Simulation summary

Q: What does binary-encounter-Bethe (BEB) theory on G0W0 levels//ωB97X-D3(BJ) give for gaseous InCl2(OtBu) (name: (tert-butoxo)dichloroindium) (remark: not checked against measurements)?
A: The total electron-impact ionization cross section at 12 eV is 0.316 Å², the total electron-impact ionization cross section at 15 eV is 2.79 Å², the total electron-impact ionization cross section at 20 eV is 8.15 Å², the total electron-impact ionization cross section at 30 eV is 15.7 Å², the total electron-impact ionization cross section at 50 eV is 22.1 Å² and the total electron-impact ionization cross section at 70 eV is 23.5 Å².

Q: What does binary-encounter-Bethe (BEB) theory on G0W0 levels//ωB97X-D3(BJ) give for gaseous B(CH2tBu)Cl2 (name: dichloro(neopentyl)borane) (remark: not checked against measurements)?
A: The total electron-impact ionization cross section at 12 eV is 0.191 Å², the total electron-impact ionization cross section at 15 eV is 2.46 Å², the total electron-impact ionization cross section at 20 eV is 7.87 Å², the total electron-impact ionization cross section at 30 eV is 15.6 Å², the total electron-impact ionization cross section at 50 eV is 21.7 Å² and the total electron-impact ionization cross section at 70 eV is 22.9 Å².

Task: estimate the binary-encounter-Bethe (BEB) theory on G0W0 levels//ωB97X-D3(BJ) result for gaseous RuF2 (name: ruthenium difluoride) (remark: not checked against measurements).
Answer: total electron-impact ionization cross section at 12 eV 0.143 Å², total electron-impact ionization cross section at 15 eV 0.711 Å², total electron-impact ionization cross section at 20 eV 2.28 Å², total electron-impact ionization cross section at 30 eV 4.56 Å², total electron-impact ionization cross section at 50 eV 6.69 Å² and total electron-impact ionization cross section at 70 eV 7.49 Å²

Task: estimate the binary-encounter-Bethe (BEB) theory on G0W0 levels//ωB97X-D3(BJ) result for gaseous TiCl4(NMe3) (name: tetrachloro(trimethylamine)titanium) (remark: not checked against measurements).
Answer: total electron-impact ionization cross section at 12 eV 0.515 Å², total electron-impact ionization cross section at 15 eV 3.90 Å², total electron-impact ionization cross section at 20 eV 10.6 Å², total electron-impact ionization cross section at 30 eV 19.9 Å², total electron-impact ionization cross section at 50 eV 27.2 Å² and total electron-impact ionization cross section at 70 eV 28.6 Å²

Q: What does binary-encounter-Bethe (BEB) theory on G0W0 levels//ωB97X-D3(BJ) give for gaseous SnFBr3 (name: tribromofluorotin) (remark: not checked against measurements)?
A: The total electron-impact ionization cross section at 12 eV is 0.215 Å², the total electron-impact ionization cross section at 15 eV is 2.58 Å², the total electron-impact ionization cross section at 20 eV is 6.64 Å², the total electron-impact ionization cross section at 30 eV is 11.8 Å², the total electron-impact ionization cross section at 50 eV is 15.6 Å² and the total electron-impact ionization cross section at 70 eV is 16.1 Å².

Q: What does binary-encounter-Bethe (BEB) theory on Hartree-Fock orbitals with an ωB97M-V threshold give for gaseous AuCl (name: gold monochloride) (remark: not checked against measurements; its ionization threshold is unsure)?
A: The total electron-impact ionization cross section at 12 eV is 0.540 Å².

Task: estimate the binary-encounter-Bethe (BEB) theory on Hartree-Fock orbitals with an ωB97M-V threshold result for gaseous Mg(OH)(hfac) (name: (hexafluoroacetylacetonato)(hydroxo)magnesium) (remark: not checked against measurements).
Answer: total electron-impact ionization cross section at 12 eV 0.193 Å², total electron-impact ionization cross section at 15 eV 0.956 Å², total electron-impact ionization cross section at 20 eV 2.86 Å², total electron-impact ionization cross section at 30 eV 8.17 Å², total electron-impact ionization cross section at 50 eV 14.5 Å² and total electron-impact ionization cross section at 70 eV 17.1 Å²

Q: What does binary-encounter-Bethe (BEB) theory on Hartree-Fock orbitals with an ωB97M-V threshold give for gaseous SnCl3(dmae) (name: trichloro(2-dimethylaminoethoxo)tin) (remark: not checked against measurements)?
A: The total electron-impact ionization cross section at 12 eV is 0.252 Å².

Q: What does binary-encounter-Bethe (BEB) theory on G0W0 levels//ωB97X-D3(BJ) give for gaseous InCl3(OMe2) (name: trichloro(dimethyl ether)indium) (remark: not checked against measurements)?
A: The total electron-impact ionization cross section at 12 eV is 0.320 Å², the total electron-impact ionization cross section at 15 eV is 2.90 Å², the total electron-impact ionization cross section at 20 eV is 7.69 Å², the total electron-impact ionization cross section at 30 eV is 14.4 Å², the total electron-impact ionization cross section at 50 eV is 20.2 Å² and the total electron-impact ionization cross section at 70 eV is 21.5 Å².

Q: What does binary-encounter-Bethe (BEB) theory on G0W0 levels//ωB97X-D3(BJ) give for gaseous ZnH(OH) (name: hydrido(hydroxo)zinc) (remark: not checked against measurements)?
A: The total electron-impact ionization cross section at 12 eV is 0.0934 Å², the total electron-impact ionization cross section at 15 eV is 0.671 Å², the total electron-impact ionization cross section at 20 eV is 1.71 Å², the total electron-impact ionization cross section at 30 eV is 3.29 Å², the total electron-impact ionization cross section at 50 eV is 4.81 Å² and the total electron-impact ionization cross section at 70 eV is 5.34 Å².

Task: estimate the binary-encounter-Bethe (BEB) theory on G0W0 levels//ωB97X-D3(BJ) result for gaseous AlH2(NCO) (name: dihydrido(isocyanato)aluminium) (remark: not checked against measurements).
Answer: total electron-impact ionization cross section at 12 eV 0.113 Å², total electron-impact ionization cross section at 15 eV 0.933 Å², total electron-impact ionization cross section at 20 eV 2.76 Å², total electron-impact ionization cross section at 30 eV 5.45 Å², total electron-impact ionization cross section at 50 eV 7.67 Å² and total electron-impact ionization cross section at 70 eV 8.19 Å²

Q: What does binary-encounter-Bethe (BEB) theory on G0W0 levels//ωB97X-D3(BJ) give for gaseous AlH3(NHMe2) (name: (dimethylamine)trihydridoaluminium) (remark: not checked against measurements)?
A: The total electron-impact ionization cross section at 12 eV is 0.779 Å², the total electron-impact ionization cross section at 15 eV is 2.30 Å², the total electron-impact ionization cross section at 20 eV is 5.34 Å², the total electron-impact ionization cross section at 30 eV is 9.51 Å², the total electron-impact ionization cross section at 50 eV is 12.5 Å² and the total electron-impact ionization cross section at 70 eV is 12.9 Å².

Q: What does binary-encounter-Bethe (BEB) theory on Hartree-Fock orbitals with an ωB97M-V threshold give for gaseous FeCl2 (name: iron dichloride) (remark: not checked against measurements)?
A: The total electron-impact ionization cross section at 12 eV is 0.0229 Å² and the total electron-impact ionization cross section at 15 eV is 1.17 Å².

Task: estimate the binary-encounter-Bethe (BEB) theory on G0W0 levels//ωB97X-D3(BJ) result for gaseous S(O)H (name: hydridooxosulfur) (remark: not checked against measurements).
Answer: total electron-impact ionization cross section at 12 eV 0.147 Å², total electron-impact ionization cross section at 15 eV 0.589 Å², total electron-impact ionization cross section at 20 eV 1.67 Å², total electron-impact ionization cross section at 30 eV 3.33 Å², total electron-impact ionization cross section at 50 eV 4.81 Å² and total electron-impact ionization cross section at 70 eV 5.20 Å²

Q: What does binary-encounter-Bethe (BEB) theory on G0W0 levels//ωB97X-D3(BJ) give for gaseous InCl2I (name: dichloroiodoindium) (remark: not checked against measurements)?
A: The total electron-impact ionization cross section at 12 eV is 0.575 Å², the total electron-impact ionization cross section at 15 eV is 3.14 Å², the total electron-impact ionization cross section at 20 eV is 7.09 Å², the total electron-impact ionization cross section at 30 eV is 11.8 Å², the total electron-impact ionization cross section at 50 eV is 15.2 Å² and the total electron-impact ionization cross section at 70 eV is 15.6 Å².

Q: What does binary-encounter-Bethe (BEB) theory on G0W0 levels//ωB97X-D3(BJ) give for gaseous CF2Br2 (name: dibromodifluoromethane) (remark: not checked against measurements)?
A: The total electron-impact ionization cross section at 12 eV is 0.185 Å², the total electron-impact ionization cross section at 15 eV is 1.59 Å², the total electron-impact ionization cross section at 20 eV is 3.98 Å², the total electron-impact ionization cross section at 30 eV is 7.58 Å², the total electron-impact ionization cross section at 50 eV is 10.7 Å² and the total electron-impact ionization cross section at 70 eV is 11.5 Å².

Task: estimate the binary-encounter-Bethe (BEB) theory on Hartree-Fock orbitals with an ωB97M-V threshold result for gaseous TiCl3(dmae) (name: trichloro(2-dimethylaminoethoxo)titanium) (remark: not checked against measurements).
Answer: total electron-impact ionization cross section at 12 eV 0.314 Å², total electron-impact ionization cross section at 15 eV 2.39 Å², total electron-impact ionization cross section at 20 eV 7.73 Å², total electron-impact ionization cross section at 30 eV 15.8 Å², total electron-impact ionization cross section at 50 eV 23.0 Å² and total electron-impact ionization cross section at 70 eV 24.8 Å²

Task: estimate the binary-encounter-Bethe (BEB) theory on G0W0 levels//ωB97X-D3(BJ) result for gaseous ZnEtBr (name: bromo(ethyl)zinc) (remark: not checked against measurements).
Answer: total electron-impact ionization cross section at 12 eV 0.680 Å², total electron-impact ionization cross section at 15 eV 2.39 Å², total electron-impact ionization cross section at 20 eV 5.39 Å², total electron-impact ionization cross section at 30 eV 9.50 Å², total electron-impact ionization cross section at 50 eV 12.7 Å² and total electron-impact ionization cross section at 70 eV 13.3 Å²